| Compound | Space group | Method | Result |
|---|---|---|---|
| Sr5Sb2O2 | #62 | r²SCAN | heat of formation -2.02 eV per atom |
| Sr16Bi7PdPtSc7O48 | #1 | r²SCAN | K_0 143 GPa |